compound; case; theory; remark; (+5/+4) charge-transition level measured from the valence-band top of bixbyite In2O3 [eV]
O vacancy–N complex near the amorphous Al2O3/bixbyite In2O3(001) interface; 5.2 Å into the amorphous Al2O3 from interface 1; r2SCAN; "one site in one model; the passivant doesn't stay bonded at the defect; includes a wider rearrangement of the stack; its depth differs with its charge; the same calculation in HSE06 missed its lab check"; 0.68